Simulation summary

According to HSE06-D3(BJ)//r2SCAN+rVV10, the etch step (*CH2)SiF3 + HF(g) + NH3(g) → *CH3 + NH3(g) + SiF4(g) (HF breaking the last Si-C back bond, with NH3 as the proton's relay) on single-silanol-terminated (101) surface of α-cristobalite SiO2 with a hydroxyl density of 4.9 nm⁻² (1.63 nm² cell) (remark: r2SCAN+rVV10 missed its lab check on barriers; a barrierless path may exist; a higher saddle may lie on the way; the saddle covers only a later part of the step) has an E(TS) − E(separated reactants) of 0.01 eV.